Computed values

Within HSE06, S on the O site in monoclinic ZrO<sub>2</sub> (charge +3, spin 1/2, on the O site with 3 Zr at a mean 2.09 Å, about C1 symmetry, nucleus: Zr with 6 O at 2.03 to 2.30 Å and 1 S at 2.98 Å, 2.98 Å from the atom with the most spin) (remark: this charge is never the stable one; the isotropic part is numerically unsure by about 3 MHz; the isotropic part lacks core polarization) is found to have a principal ⁹¹Zr hyperfine value (smallest in size) of 2.47 MHz, a principal ⁹¹Zr hyperfine value (middle in size) of 2.92 MHz and a principal ⁹¹Zr hyperfine value (largest in size) of -7.63 MHz.